| crystal | symmetry | functional | remark | result |
|---|---|---|---|---|
| Pm$\bar{3}$m FeCo(110)/P2$_1$/c Pb$_2$O$_3$(100) interface | - | r2SCAN+rVV10 with HSE06 band edges | this method failed a lab check: a barrier's change between two metals on one substrate | Schottky barrier Φ$_n$ 0.930 eV; Schottky barrier Φ$_p$ 1.06 eV |
| film of I4/mcm TiSb$_2$(101) on F$\bar{4}$3m BP(110) | - | r2SCAN+rVV10 | this method failed a lab check: work of separation | work of interfacial separation 2.06 J/m² |
| Pd$_9$TaY$_2$ | P4/mmm | r²SCAN | - | shear modulus 77 GPa; Young's modulus of elasticity 198 GPa |
| In$_{0.8125}$Ga$_{0.1875}$As$_{0.0625}$P$_{0.9375}$/InP grown on InP(110) | - | HSE06+SOC | - | conduction band discontinuity ΔE$_c$ (positive if higher in InP) 0.0313 eV; valence band discontinuity ΔE$_v$ (positive if higher in In$_{0.8125}$Ga$_{0.1875}$As$_{0.0625}$P$_{0.9375}$) 0.0819 eV; calculated band gap E$_g$ of In$_{0.8125}$Ga$_{0.1875}$As$_{0.0625}$P$_{0.9375}$ 1.27 eV; calculated band gap E$_g$ of InP 1.38 eV |
| Fm-3m Ca(110) on Pnma Ca3SiO(100) | - | r2SCAN+rVV10 | this method failed a lab check: work of separation | work of interfacial separation 1.05 J/m² |
| R3m MoS$_2$(0001)/P4/nmm CaHCl(001) | - | r2SCAN+rVV10 with HSE06 band edges | - | valence band discontinuity ΔE$_v$ (positive if higher in MoS$_2$) 1.44 eV; conduction band discontinuity ΔE$_c$ (positive if higher in MoS$_2$) -2.07 eV |
| R$\bar{3}$m RbHoSe$_2$(0001)/I$\bar{4}$2m Cu$_2$CdSnTe$_4$(101) | - | r2SCAN+rVV10 with HSE06 band edges | 4f levels left out | valence band discontinuity ΔE$_v$ (positive if higher in RbHoSe$_2$) 0.0866 eV; conduction band discontinuity ΔE$_c$ (positive if higher in RbHoSe$_2$) 2.14 eV |
| film of P6$_3$/mmc WSe$_2$(0001) on P6$_3$/mmc MoS$_2$(0001) | - | r2SCAN+rVV10 | - | work of interfacial separation 0.408 J/m²; smallest cross-interface atomic separation 3.62 Å; interfacial dipole energy -0.180 eV |